DFT results

r²SCAN-D4//ωB97X-D3(BJ) gives the gas-phase proton-transfer reaction W(CH₃O)₂F₄ + CH₃OH → W(CH₃O)₃F₃ + HF (remark: the same calculation in ωB97M-V missed its lab check on activation energies) a Δ‡H at 298 K (singlet PES, referenced to separated reactants) of 38.2 kJ/mol.